DFT results

r²SCAN+rVV10 run on Zr on the Hf sublattice at the 180° domain boundary on (100) in polar orthorhombic HfO2 (Pca2_1, No. 29), tetragonal mode preserved across the wall, polar layers in registry, charge state 0, defect at (0, 0, 0) in the nonpolar parent cell, one defect per 51 Å² of wall finished: shortest bond length of Zr at its most favourable position at the domain wall = 2.04 angstrom, Bader partial charge of the zirconium atom at its most favorable site at the domain wall = 2.70 e, shortest bond length of Zr in the energetically favored domain = 2.03 angstrom, net Bader charge of Zr in the lower-energy domain = 2.69 e